Sr3Ca4Co4Ge(PO4)8 [P1]
functional: r²SCAN+U
heat of formation: -2.71 eV/atom

Ag<sub>2</sub>PbHgSe<sub>3</sub>S (1 3 0) [Cm]
functional: r²SCAN+rVV10
surface energy σ: 0.37 J/m^2